Computed values

rev-vdW-DF2 predicts that the reaction BOC(CF3)(CHC(CF3)(O))* → hfac* + B* on Ru(0001) (hfac: hexafluoroacetylacetonate) (remark: the barrier may be too low, as DFT didn't follow the whole path) has a length of the breaking B-O bond in the transition state of 2.00 Å, a rigid-slab imaginary frequency at the first-order saddle point, given as a positive number of 123 cm⁻¹, a net Bader charge of the adsorbate at the transition state of -1.23 e and a ZPVE correction to the forward barrier height of -0.04 eV.

rev-vdW-DF2 predicts that splitting of BH2OH* into co-products BH2* and OH* on the (110) face of tungsten has a length of the breaking B-O bond in the transition state of 2.06 Å, a rigid-slab imaginary frequency at the first-order saddle point, given as a positive number of 315 cm⁻¹, a net Bader charge of the adsorbate at the transition state of -0.96 e and a ZPVE correction to the forward barrier height of -0.06 eV.

rev-vdW-DF2 gives BOC(CF3)(CHC(CF3)(O))* → hfac* + B* on the Rh(111) surface (hfac: hexafluoroacetylacetonate) a length of the breaking B-O bond in the transition state of 1.99 Å, a rigid-slab imaginary frequency at the first-order saddle point, given as a positive number of 112 cm⁻¹, a net Bader charge of the adsorbate at the transition state of -0.66 e and a ZPVE correction to the forward barrier height of -0.06 eV.

rev-vdW-DF2 gives BO* → B* + O* on Ni-terminated δ-Ni2Si(100) (b < a < c setting) a length of the breaking B-O bond in the transition state of 2.31 Å, a rigid-slab imaginary frequency at the first-order saddle point, given as a positive number of 110 cm⁻¹, a net Bader charge of the adsorbate at the transition state of -1.35 e and a ZPVE correction to the forward barrier height of -0.04 eV.

rev-vdW-DF2 gives BHOCH(CH2N(CH3)2)(CH3)* → dmap* + BH* on Ni(111) (dmap: 1-dimethylamino-2-propoxide) a length of the breaking B-O bond in the transition state of 2.01 Å, a rigid-slab imaginary frequency at the first-order saddle point, given as a positive number of 325 cm⁻¹, a net Bader charge of the adsorbate at the transition state of -0.31 e and a ZPVE correction to the forward barrier height of -0.02 eV.

rev-vdW-DF2 predicts that B–O bond cleavage in adsorbed BO, leaving B* and O*, on Al3Ti(110) with Al termination has a length of the breaking B-O bond in the transition state of 1.98 Å, a rigid-slab imaginary frequency at the first-order saddle point, given as a positive number of 302 cm⁻¹, a net Bader charge of the adsorbate at the transition state of -3.04 e and a ZPVE correction to the forward barrier height of -0.05 eV.

rev-vdW-DF2 predicts that the bond scission of adsorbed BOH that gives OH* and B* on molybdenum (321) has a length of the breaking B-O bond in the transition state of 2.01 Å, a rigid-slab imaginary frequency at the first-order saddle point, given as a positive number of 316 cm⁻¹, a net Bader charge of the adsorbate at the transition state of -1.07 e and a ZPVE correction to the forward barrier height of -0.06 eV.